{"formula": "tetragonal RbBa7Sc4Nb4O24", "sg": "P-4m2", "case": "neutral vacant O site (Va(O))", "xc": "r2SCAN", "change in total cell magnetization due to one vacancy [μ_B]": 0.00}